Computed values

formula; space group; case; method; remark; result
amorphous InGaO_x (In/Ga = 1/5); -; O atom (neighbours Ga at 1.83 Å (which has 4 O), Ga at 1.86 Å (4 O), In at 2.15 Å (6 O)), defect-free quenched configuration #6; LAK ΔSCF on r2SCAN geometries; "not checked against measurements; a learned potential made the glass"; core-level O 1s binding-energy shift (relative to its element's mean in the defect-free film) 0.23 eV
polar orthorhombic ZrO2 doped with 3.12% Sr (cation-site basis) with both compensating (1.56%) and uncompensated (1.56%) vacancies on the O sites; -; fully relaxed, single Zr31SrO62 SQS; r2SCAN+rVV10; -; "mean Bader charge of Sr 1.59 e; mean Bader charge of Zr 2.65 e; mean Bader charge of O -1.35 e"
Si2H6* + I* → SiH3SiH2* + HI* step on Si-terminated MoSi2(112) (tetragonal phase) at 5.6 nm⁻² I precoverage; -; A = 1.24 nm²; harmonic transition-state theory on RPBE//rev-vdW-DF2; "the surface itself rearranges; the layer rearranges into a higher form than its reference, and a lower one may exist; the search may have missed a lower arrangement of the layer"; "log10 of the forward rate constant in s⁻¹ (200 °C, per site at unit coverages) -8.3; log10 of the forward rate constant in s⁻¹ (300 °C, per site at unit coverages) -4.8; log10 of the forward rate constant in s⁻¹ (400 °C, per site at unit coverages) -2.3; log10 of the backward rate constant in s⁻¹ (300 °C, per site at unit coverages) -1.1"
am-Ga2O3; -; "O atom (bonded to 3 Ga; 3.39 Å from the defect) at interstitial H (charge -1; as a hydroxyl; nearest metals Ga at 2.4 Å, Ga at 2.5 Å, Ga at 2.8 Å, Ga at 3.0 Å and Ga at 3.0 Å)"; LAK on r2SCAN geometries; "such values missed their lab check; a learned potential made the glass; metals trap two of the electrons; includes a lasting rearrangement of the glass"; quadrupole coupling C_Q of ¹⁷O 4.56 MHz
a-In–Ga–Zn–O with cation ratio In:Ga:Zn = 2:1:2; -; "O atom (neighbours Ga at 1.88 Å (which has 4 O), Zn at 1.92 Å (3 O), In at 2.06 Å (4 O); 2.83 Å from the defect) at an O vacancy (charge +2; the missing O was bonded to 2 In and 1 Zn; nearest metals In at 2.2 Å, In at 2.3 Å, Zn at 2.5 Å, Zn at 2.9 Å and Ga at 3.5 Å), 1 eV broadening, energies calibrated against the measured ZnO peak"; r2SCAN with half a core hole; "not checked against measurements; a learned potential made the glass"; "peak cross-section of the O K-edge absorption (1st of 2 peaks) 1.20 Mb; peak cross-section of the O K-edge absorption (2nd of 2 peaks) 0.43 Mb"
hexagonal boron nitride; -; Mg-vacancy pair (Mg_{B}–v_{B}), at the measured lattice, charge -2, atom: N with 1 B at 1.46 Å, 1 N at 1.52 Å and 1 Mg at 1.95 Å, 1.0 Å from the defect; HSE06 ΔSCF on r2SCAN geometries; such values missed their lab check; core-level N 1s binding-energy shift (relative to the perfect crystal) -2.03 eV
HfZrO4; Pc; N on O's site next to Sr on Hf's site, an ordered alloy, in its lowest form at each charge; DD-r2SCAN; "the supercell may bias an open shell's anisotropy; not checked against measurements"; "slope of the formation energy with tensile biaxial strain in the (001) plane (charge 0) -239 meV/%; slope of the formation energy with tensile strain under uniaxial stress along [100] (charge 0) -99 meV/%"
bare TiC(100); -; ordered monolayer of the carboxylic acid C7H6O2 (R-COOH → RCOO* + ½ H2, R = phenyl), 3.57 molecules per nm², 1 per cell; optB88-vdW on rev-vdW-DF2 geometries; "this kind of calculation missed its lab check; such changes were mostly too negative; noisy by about 0.05 eV"; change in work function on coating -0.75 eV
aminated monoclinic HfO2(001), with 3.8 bridging NH2 and 3.8 bridging OH per nm²; -; "surface Hf atom (bonded to 6 O; 1.7 Å below the adsorbate-free surface's top heavy atom) beside reacted O3 (split into HO2 (with H from the slab, on Hf) and H2NO (with NH2 from the slab, with no bond to the surface)), coverage 0.95 per nm²"; PBEsol ΔSCF on r2SCAN+rVV10 geometries; "its lab check passed, but had no case like this; the surface is metastable, as it has a lower form; other products may be lower; less sure for a transition metal in a compound"; core-level Hf 4f7/2 binding-energy shift (relative to the substrate's own line) 0.04 eV
a-In–Ga–Zn–O with cation ratio In:Ga:Zn = 3:1:1; -; O atom (bonded to 2 In, 1 Ga and 1 Zn at 1.89 to 2.28 Å), defect-free quenched configuration #7; HSE06 on r2SCAN geometries; "such values missed their lab check; a learned potential made the glass"; quadrupole coupling C_Q of ¹⁷O 2.46 MHz
polar orthorhombic (Pca21) ZrO2 with Al on 3.12% of the cation sites and Cl on 1.56% of the anion sites; -; stress-free, one quasi-random Zr31AlO63Cl cell; r2SCAN meta-GGA; -; "mean static permittivity (at fixed strain) 26.3; static permittivity along the long axis a (at fixed strain) 21.2; static permittivity along b (at fixed strain) 28.4; static permittivity along the polar axis c (at fixed strain) 29.4"
amorphous In-Zn oxide (In:Zn = 5:1); -; "O atom (bonded to 4 In; 3.12 Å from the defect) at an O vacancy (charge 0; the missing O was bonded to 3 In and 1 Zn; nearest metals In at 2.0 Å, In at 2.2 Å, In at 2.5 Å, Zn at 3.3 Å and In at 3.5 Å)"; r2SCAN meta-GGA; "such values missed their lab check; a learned potential made the glass; it may ionize in a larger cell"; "quadrupole coupling C_Q of ¹⁷O -1.28 MHz; field-gradient asymmetry η 0.53"
interstitial O in amorphous In-Ga-Zn oxide (In:Ga:Zn = 4:1:1); -; at a site where it rests at charge 0 as a peroxide ion, with O bonded to In at 2.15 Å, In at 2.37 Å, and O bonded to In at 2.15 Å, In at 2.28 Å, In at 2.38 Å; DD-PBE0; "a learned potential made the glass; not checked against measurements, and a related check on crystals missed; one site in one model; includes a lasting rearrangement of the glass"; "transition level below conduction band (0/-2) 1.13 eV; transition level above valence band (0/-2) 1.81 eV"
[CH3][N]1[Si]2[N]([CH3])[C]12[CH3]* → cyclo[C(CH3)(NCH3)N(CH3)Si]* over Co(0001); -; -; RPBE//rev-vdW-DF2; "further bonds break past the saddle; the top lies below the separated reactants or products"; activation barrier from the adsorbed reactant 0.69 eV
a-In–Ga–Zn–O with cation ratio In:Ga:Zn = 3:2:1; -; "In atom (bonded to 5 O; 3.83 Å from the defect) at an O vacancy holding one H (charge -1; as H on metal; the missing O was bonded to 1 In, 1 Ga and 2 Zn; nearest metals Ga at 1.8 Å, Zn at 2.1 Å, In at 2.4 Å, Zn at 2.7 Å and Ga at 3.2 Å)"; HSE06 on r2SCAN geometries; "such values missed their lab check, which had only other elements; a learned potential made the glass; it may ionize in a larger cell; metals trap two of the electrons, and in HSE06 such forms are almost never as stable as charge +1; the sign means little, as η is near 1"; quadrupole coupling C_Q of ¹¹⁵In 281 MHz
ZrF4(100) in the β phase; -; "ligand transfer F* + Al(CH3)3 → CH3* + AlF(CH3)2, which hands CH3 to a top Zr atom (originally bonded to 6 F; already with 1 CH3 in place of as many F), cell area 1.54 nm²"; rev-vdW-DF2//r2SCAN+rVV10; not checked against measurements; "adsorption energy before reaction (negative if bound) -0.86 eV; reaction energy (from the separated reactants to the adsorbed products, before desorption) -0.44 eV; reaction energy (from the separated reactants to the separated products, in the surface's lowest form found) 0.44 eV"
initially bare α-Al2O3(0001), then modified (O replaced by 2 Cl: 2.9 per nm²); -; recoil ejection of Cl from the surface, kick along the outward normal to the Cl atom, which has 2 Cl-Al bonds to the surface and lies 0.24 Å below the highest atom, 1.37 nm² cell at 0 K, one trajectory after a recoil of 7.816 eV; r2SCAN molecular dynamics; the fragment may still share charge with the slab where its flight was stopped; force pulling the Cl back (at 82.37 fs) 0.38 eV/Å
Cu substituting for Ni at the Σ5 (210)[001] symmetric tilt grain boundary in CsCl-type NiAl; -; substituting on the most open Ni site, one solute atom per 0.73 nm²; r2SCAN meta-GGA; not checked against measurements; segregation energy from a substitutional site in bulk NiAl (negative if bound) 0.02 eV
H2_ads → 2 H_ads on Ir(111) (NH precoverage = 7.8 nm⁻²); -; A = 1.03 nm²; harmonic transition-state theory on RPBE//rev-vdW-DF2; "the layer rearranges into a lower form than its reference; the layer has a lower arrangement that the search missed; the barrier may be too high, as the path starts above the reactants' lowest state; counts from the reactant's rearranged layer; the top may be too high, as its layer is in a higher form than the reactant's; the saddle is mainly another motion than the bond's breaking"; "log10 of the forward rate constant in s⁻¹ (200 °C) 6.4; log10 of the forward rate constant in s⁻¹ (300 °C) 7.5; log10 of the forward rate constant in s⁻¹ (400 °C) 8.2"
amorphous Ga-Zn oxide (Ga:Zn = 1:1); -; "O atom (bonded to 1 Ga and 2 Zn; 3.01 Å from the defect) at an O vacancy (charge +2; the missing O was bonded to 2 Ga and 1 Zn; nearest metals Zn at 2.5 Å, Ga at 2.9 Å, Ga at 2.9 Å, Zn at 2.9 Å and Ga at 3.1 Å)"; LAK on r2SCAN geometries; "such values missed their lab check; a learned potential made the glass; includes a lasting rearrangement of the glass"; quadrupole coupling C_Q of ¹⁷O 4.30 MHz
gallium nitride; -; Cd-In pair (Cd_{Ga}–In_{Ga}), charge +1, spin 1, about C1 symmetry, nucleus: In with 4 N at 2.10 to 2.12 Å, part of the defect, 5.15 Å from the atom with the most spin; DD-PBE0 on HSE06 geometries; the isotropic part lacks core polarization; "isotropic ¹¹⁵In hyperfine coupling a -75.8 MHz; axial ¹¹⁵In hyperfine coupling b (A∥ = a + 2b) 2.51 MHz"
titanium aluminum nitride TiAlN2; I41/amd; diffusion of interstitial I, in its equilibrium configuration I kicks out a host N atom and occupies its site; RPBE on rescaled r2SCAN geometries; "not checked against measurements; the small cell strains the interstitial, raising its energy; the small cell strains the saddle, raising its energy; a lower path may have been missed; reaching this path from the most stable site may cost more"; "migration barrier for diffusion in three dimensions (without zero-point energy) 3.80 eV; migration barrier for diffusion in three dimensions (with zero-point energy from r2SCAN) 3.79 eV"
atomic H adsorbed on Al/Co-terminated CoAl(110) precovered with 14.3 Al per nm²; -; 0.91 nm² cell; optB88-vdW//rev-vdW-DF2; the same calculation in rev-vdW-DF2 missed its lab check on clean surfaces; "formation energy (against H2(g)) -0.48 eV; change in adsorption energy from the clean surface (positive if weaker) 0.20 eV"
a 6-layer stack of WS2 in AbA CaC AbA BcB AbA BcB stacking; -; sites lettered from the bottom, anions in capitals; r2SCAN+rVV10; -; "spacing between the facing atomic planes of layers 1 and 2 (from the bottom) 3.133 Å; spacing between the facing atomic planes of layers 2 and 3 (from the bottom) 3.121 Å; spacing between the facing atomic planes of layers 3 and 4 (from the bottom) 3.119 Å; spacing between the facing atomic planes of layers 4 and 5 (from the bottom) 3.121 Å; spacing between the facing atomic planes of layers 5 and 6 (from the bottom) 3.132 Å"
gaseous TaF5(thf); -; name: pentafluoro(tetrahydrofuran)tantalum; G0W0@ωB97X-D3(BJ)//ωB97X-D3(BJ); not checked against measurements; "binding energy of occupied level 7 (counted from the highest, with levels of like energy grouped) 14.5 eV; binding energy of occupied level 8 (counted from the highest, with levels of like energy grouped) 15.0 eV; binding energy of occupied level 9 (counted from the highest, with levels of like energy grouped) 15.1 eV; binding energy of occupied level 10 (counted from the highest, with levels of like energy grouped) 15.5 eV; binding energy of occupied level 11 (counted from the highest, with levels of like energy grouped) 16.1 eV; binding energy of occupied level 12 (counted from the highest, with levels of like energy grouped) 16.2 eV"
alpha-quartz silica; P3221; B in an interstitial position, spin-polarized, total moment 1 μB at charge state 0 and 0 μB at charge state -1, not the lowest-energy structure but a metastable one at charge state -1; HSE06 hybrid DFT; "one charge is never the lowest (negative U); a lower electronic state was found; such energies were too low in their lab check"; "vertical photoionization energy (electron release from charge -1) 4.34 eV; vertical emission energy if radiative (hole capture at charge -1) 3.48 eV"
aluminum nitride; -; Be-Si pair (Be_{Al}–Si_{Al}), charge 0, C1 symmetry, atom: the defect's Si, with 4 N as neighbours; r2SCAN meta-GGA; -; "single-atom (Einstein) wavenumber (stiffest axis, with all other atoms held) 576 cm-1; single-atom (Einstein) wavenumber (middle axis, with all other atoms held) 540 cm-1; single-atom (Einstein) wavenumber (softest axis, with all other atoms held) 527 cm-1"
SnF4(001); -; reaction Sn(tfac)* + 3 F* → Sn vacancy + SnF3(tfac)(g) (tfac = trifluoroacetylacetonate) at a top Sn atom (originally bonded to 6 F), 1.65 nm² cell; rev-vdW-DF2//r2SCAN+rVV10; not checked against measurements; desorption energy of the etch product 3.28 eV
(2×1)-reconstructed Si(100) surface with each dimer atom capped by one Br; -; "Ga atom (in C2H6Ga; bonded to 2 C, and to Br of the surface) of reacted GaMe3 (split into C2H6BrGa (with Br from the slab, with no bond to the surface) and CH3 (on Si)), adsorbed at a surface density of 0.85 × 10¹⁴ per cm²"; PBEsol ΔSCF on r2SCAN+rVV10 geometries; "its lab check passed, but had no case like this; its calibration, in a metal, may not carry over; other products may be lower"; core-level Ga 2p3/2 binding energy (from the vacuum level of the adsorbate-free surface, calibrated to one measured line) 1122.82 eV
the reaction Cu(hfac)(vtms)* → Cu(hfac)* + vtms* on Al-terminated θ-CuAl2(001) precovered with 21.9 Cu per nm²; -; 1.83 nm² cell, hfac: hexafluoroacetylacetonate, vtms: vinyltrimethylsilane, SiC5H12; rev-vdW-DF2; "this method missed its lab check on clean surfaces' barriers; the surface itself rearranges; counts from the reactant's rearranged layer; the layer is metastable; it binds differently on the clean surface; the clean surface's value is doubtful"; energy of the transition state less that on the clean surface, both relative to the gas 0.43 eV
the reaction HCOOH* → HCO* + OH* on Ru(10-15) precovered with 1.2 chd per nm²; -; 1.69 nm² cell, chd: 1,3-cyclohexadiene; r2SCAN+rVV10//rev-vdW-DF2; "the same calculation in rev-vdW-DF2 missed its lab check on clean surfaces' barriers; the clean surface's cell may differ in width"; energy of the transition state less that on the clean surface, both relative to the gas 0.23 eV
antipolar orthorhombic (Pbca) Hf0.25Zr0.75O2 with La on 6.25% of the cation sites and compensating vacancies on 1.56% of the O sites; -; stress-free, one quasi-random Zr23Hf7La2O63 cell; r2SCAN+rVV10; -; "effective coordination number of La 6.6; mean bond length of La 2.391 Å; effective coordination number of Zr 6.7; mean bond length of Zr 2.149 Å; effective coordination number of Hf 6.7; mean bond length of Hf 2.131 Å"